TlAlNAs in #160 by DFT-PBEsol → crystallographic density D$_{x}$ 7.205 g/cm3, mean nearest-neighbour distance 2.179 Å, lattice parameter along the a axis 3.305 Å, lattice parameter c 46.82 Å, avg. 1NN shell distance (Tl site) 2.348 Å
Mg$_{4}$Sc$_{4}$ZnCu in #65 by DFT (r2SCAN) → lattice parameter along the a axis 4.706 Å, b-axis lattice constant 18.96 Å, lattice parameter c 4.706 Å, crystallographic density D$_{x}$ 3.211 g/cm3, mean nearest-neighbour distance 2.922 Å
YHfZn4 in P4/mmm by WC → ΔE$_{f}$ -0.18 eV/atom
LaRhGe in I41md by DFT-PBEsol → basal-plane resistivity scaling figure of merit (ρ$_{0λ}$) 24.32 10⁻¹⁶ Ω m², ρλ along the c-axis 33.57 10⁻¹⁶ Ω m², isotropic Poisson ratio (VRH) 0.418, polycrystalline P-wave velocity 4.053 km s⁻¹, shear sound speed (polycrystalline) 1.518 km s⁻¹, Debye temperature from elastic constants 183.1 K
Sb$_{2}$O$_{2}$Se in #139 by DFT (r2SCAN) (remark: without LO-TO splitting) → highest phonon wavenumber at q = 0 (without LO–TO splitting) 420 cm-1
Sr$_{3}$PdAs$_{4}$ in #71, +2.4% biaxial strain in the (001) plane by MACE-MPA-0 (machine-learned potential) → E$_{strained}$ − E$_{unstrained}$ 6.723 meV/atom, ⟨σ$_{∥}$⟩ (tension positive) 1.613 GPa
RbKSb2S4 in C2, +0.8% biaxial strain in the (001) plane by DFT (r2SCAN) → theoretical min. direct gap 2.042 eV
RbSe in #71 by hybrid DFT (HSE06) → theoretical min. direct gap 2.372 eV
OsPSb in Pmn21 by TASK → theoretical min. direct gap 1.254 eV
Eu$_{2}$Rh$_{4}$AsP$_{3}$ in #38 by HSEsol → magnetic moment per atom 1.47 μ_B/atom
Sr$_{2}$SiGeO$_{6}$ in #4 by r²SCAN+rVV10 → ΔE$_{f}$ -2.90 eV/atom
CaAg3Ga2 in Cmmm by optB88-vdW → density of states within about 0.2 eV of the Fermi energy 0.352 states/eV per atom